Computed values

## amorphous indium gallium zinc oxide with an atomic ratio of In:Ga:Zn = 5:1:6, O atom (bonded to 2 In and 1 Zn; 3.28 Å from the defect) at an O vacancy (charge +2; the missing O was bonded to 1 In, 1 Ga and 2 Zn; nearest metals Zn at 2.0 Å, Ga at 2.1 Å, In at 2.3 Å, Zn at 2.8 Å and Zn at 3.0 Å)
r2SCAN results
remark: not checked against measurements; a learned potential made the glass; without the cell's charged background, about 0.2 eV higher per unit of positive charge; with the core hole its sign may differ
initial-state ΔBE(O 1s) vs. the O mean in the defect-free film: -0.10 eV
O 1s binding energy shift in the initial-state approximation, relative to the same atom without the defect: 0.07 eV

## Σ99 (557)[1-10] symmetric tilt grain boundary in fcc Al
r2SCAN + Landauer transport results
remark: this method missed its lab check
Sharvin-corrected specific resistance: 0.346 fΩ m²
average reflection probability R: 32.7 %
Landauer conductance per unit cross-sectional area: 0.9439 ×10¹⁵ S/m²

## alpha-quartz SiO2 (P3_221), interstitial Pt, spin-polarized, total moment 1 μB at charge state -1 and 0 μB at charge state -2, not the lowest-energy structure but a metastable one at charge state -2
HSE06 results
remark: one charge is never the lowest (negative U)
mass-weighted lattice relaxation ΔQ between the -1 and -2 charge states: 5.95 amu^½ Å
maximum displacement of any atom between the q = -1 and q = -2 geometries: 0.33 Å

## trimethyl(pyrrolidino)silane adsorbed on Ru(0001), with a quarter layer of O in hcp hollows (2×2), coverage 0.99 × 10¹⁴ cm⁻², molecular state
vdW-DF2 results
remark: not checked against measurements
adsorption energy (negative if bound): -0.97 eV

## α-AlF3 (R-3c), interstitial Li
DD-RSH-CAM results
distance between Li and its nearest neighbor F in the +1 charge state: 2.09 Å

## W, substitutional P impurity
RPBE results
remark: the same calculation in PBEsol missed its lab check
defect relaxation volume: -3.6 Å^3
rate of change of formation energy with (110) in-plane biaxial tensile strain: 78 meV/%
strain derivative of the defect formation energy under uniaxial tension along [100]: 30 meV/%

## clean Si0.25Ge0.75(001)-2×1, band of the wag of SiH2 bonded to two Si (mixed with the twist of SiH2 bonded to two Si; one mode per cell) at the reacting site after the step Si2H6(g) → Si2H5* + H* (at the two atoms of one dimer (bare Si and bare Si)), 2.5 nm² surface cell
r2SCAN+rVV10 results
remark: the product may have lower forms
harmonic vibrational frequency: 671 cm-1

## the gas-phase reaction BMe2F → BMe2 + F
PBE0-D3(BJ) results
B-F bond length to the leaving ligand in the reactant: 1.338 Å
total Wiberg-Mayer bond order to the leaving ligand: 1.00
relaxed stretching force constant of the bond being broken: 609 N/m
sum of Bader atomic charges over the leaving ligand in the reactant: -0.84 e
electronic bond dissociation energy without fragment relaxation: 703 kJ mol⁻¹